Crystal & Space group & Case & Method & Result \\
\hline
monoclinic lanthanum copper sulfide (LaCuS$_2$) & P2$_1$/c & negative charge carriers (e⁻) & HSE06 with spin–orbit coupling & peak τ-scaled power factor σS²/τ at 300 K under the constraint abs(S) ≥ 100 μV K⁻¹ 3.7 ×10¹⁰ W/(m K² s); peak τ-scaled power factor σS²/τ at 600 K under the constraint abs(S) ≥ 100 μV K⁻¹ 19 ×10¹⁰ W/(m K² s) \\
tetragonal potassium tin chloride (KSn$_2$Cl$_5$) & I4/mcm & negative charge carriers (e⁻) & HSE06 with spin–orbit coupling & peak τ-scaled power factor σS²/τ at 300 K under the constraint abs(S) ≥ 100 μV K⁻¹ 7.7 ×10¹⁰ W/(m K² s) \\